With DFT-r2SCAN, we obtain for interstitial N in Ho2Ni2Pb [Cmmm] (remark: 4f moments left out) a binding energy of one added N atom of 1.15 eV, a volume that one added N atom takes up of 8.5 Å³ and a change of the cell's net moment with one N atom added of 0.00 μB.
In experiments on LiCoO2 (R-3m), the bulk modulus is 149.2 GPa. Calculations on LiCoO2 [Fd-3m] with DFT-r2SCAN yield a bulk modulus of 175 GPa.
With DFT-r2SCAN, we obtain for ZrPt [Cmcm] a density of 12.42 g/cm³, an energy above competing phases of -137 meV/atom, a cohesive energy of 6.88 eV/atom and a states at Fermi level of 0.38 per eV per atom.
With DFT-r2SCAN, we obtain for the (013) face of ordered MnCoNiSn0.5Ge0.5 [Amm2] a surface energy of 1.6 J/m².
With DFT-r2SCAN, we obtain for Mg2Ir5AlB2 [P4/mbm] a volume of 13 Å³ per atom.
With DFT-r2SCAN, we obtain for CaInGaO4 [P4_122] a density of 5.43 g/cm³, an energy above competing phases of 96 meV/atom and a cohesive energy of 4.94 eV/atom.
Calculations on In4Se5 [Pbcm] with r2SCAN+rVV10 yield a volume of 29 Å³ per atom.
Calculations on Ba2La3ZnS4 [I4/mmm] with DFT-r2SCAN yield a surface energy of the lowest termination of the easiest face of 0.31 J/m² and a work function of the lowest termination of the easiest face of 1.63 eV.
With DFT-r2SCAN, we obtain for He_i in Si5O4N4 [Pmc2_1] a binding energy of one added He atom of -0.28 eV, a volume that one added He atom takes up of 1.7 Å³ and a change of the cell's net moment with one He atom added of 0.00 μB.
With G0W0 from r2SCAN, we obtain for Ge4Se7F2 [C2] a calculated band gap by G0W0 of 2.97 eV.
With DFT-r2SCAN, we obtain for Ag2O(SO4)2 [I4_1md] a bulk modulus of 18 GPa.
With DFT-r2SCAN, we obtain for the (0001) surface of HoScB4 [P6/mmm] a surface energy of 2.8 J/m².
Calculations on the (011) surface of U2V2O9(SeO4)2 [P-1] with r2SCAN+rVV10 yield a semilocal ionisation energy of 8.12 eV and a semilocal electron affinity of 5.74 eV.
With DFT-r2SCAN, we obtain for H_i in Y6Ni16SnGe6 [Fm-3m] (remark: in a cell of 29 atoms) a binding energy of one added H atom of 1.14 eV and a volume that one added H atom takes up of -1.9 Å³.
Calculations on Sr3PdO4 [P2/m] with DFT-r2SCAN yield a net moment of 0.0 μB per atom.
With DFT-r2SCAN, we obtain for Zr26Ni27Sn26Sb [F-43m] a net moment of 0.0 μB per atom.